| compound | system | functional | calculated smallest direct gap [eV] |
|---|---|---|---|
| In₂SeS | 2D slab | HSE06@PBE | 2.588 |
| PtSeTe | 2D slab, bilayer, parallel stacking, Te over Se | DFT-PBE | 0.683 |
| CdF₂ | 2D slab, bilayer, parallel stacking, F over Cd | HSEsol | 5.504 |
| BiSbSe₂Te | 2D slab, bilayer, one layer rotated by 180°, Se directly above Se | PBE0@PBE | 2.024 |
| SnBiSbTe4 | sheet | HSE06@PBE | 1.074 |
| SnS₂ | 2D slab | optB88-vdW | 1.754 |
| SbNbC₂ | 2D slab, bilayer, one layer rotated by 180°, Sb directly above Sb | HSE03 | 1.544 |
| ZrS₂ | 2D slab | rev-vdW-DF2 | 1.652 |